{"formula": "free-standing h-BN monolayer with an Mg adatom", "xc": "rev-vdW-DF2", "remark": "not checked against measurements", "binding energy of the free neutral atom to the sheet (positive if bound) [eV]": 0.15}
{"formula": "single Co atom adsorbed on a suspended 2H-MoSe2 monolayer", "xc": "rev-vdW-DF2", "remark": "not checked against measurements", "binding energy of the free neutral atom to the sheet (positive if bound) [eV]": 2.33}
{"formula": "single P atom adsorbed on a suspended 2H-WSe2 monolayer", "xc": "r2SCAN+rVV10", "remark": "the same atoms are lower as another defect; not checked against measurements", "binding energy of the free neutral atom to the sheet (positive if bound) [eV]": 0.36}
{"formula": "Mo_i (within the layer) in free-standing monolayer MoSSe (Janus 2H)", "xc": "HSE06", "remark": "the same atoms are lower as another defect; not checked against measurements", "binding energy of the free neutral atom to the sheet (positive if bound) [eV]": 0.72}
{"formula": "single oxygen atom adsorbed on a suspended BiOCl monolayer", "xc": "HSE06", "remark": "the same atoms are lower as another defect; not checked against measurements", "binding energy of the free neutral atom to the sheet (positive if bound) [eV]": 0.24}
{"formula": "adatom of S on free-standing monolayer WS2 (2H) under 2% biaxial compression", "xc": "rev-vdW-DF2", "remark": "not checked against measurements", "binding energy of the free neutral atom to the sheet (positive if bound) [eV]": 1.95}
{"formula": "single fluorine atom adsorbed on a suspended GaSe monolayer", "xc": "rev-vdW-DF2", "remark": "the same atoms are lower as another defect; not checked against measurements", "binding energy of the free neutral atom to the sheet (positive if bound) [eV]": 2.62}
{"formula": "interstitial sulfur atom inside an isolated MoS2 monolayer (2H polytype) with both in-plane lattice constants reduced by 2%", "xc": "r2SCAN+rVV10", "remark": "the same atoms are lower as another defect; not checked against measurements", "binding energy of the free neutral atom to the sheet (positive if bound) [eV]": -4.27}
{"formula": "an adatom of Pt on free-standing monolayer 1T-HfS2", "xc": "r2SCAN+rVV10", "remark": "not checked against measurements", "binding energy of the free neutral atom to the sheet (positive if bound) [eV]": 4.63}
{"formula": "H adatom on a freestanding 1T-phase PtSe2 monolayer", "xc": "rev-vdW-DF2", "remark": "not checked against measurements", "binding energy of the free neutral atom to the sheet (positive if bound) [eV]": 1.50}
{"formula": "Au adatom on the S side of free-standing monolayer Janus 2H-WSSe", "xc": "r2SCAN+rVV10", "remark": "not checked against measurements", "binding energy of the free neutral atom to the sheet (positive if bound) [eV]": 0.99}
{"formula": "extra Cl atom on the surface of free-standing puckered monolayer GeS", "xc": "HSE06", "remark": "not checked against measurements", "binding energy of the free neutral atom to the sheet (positive if bound) [eV]": 1.83}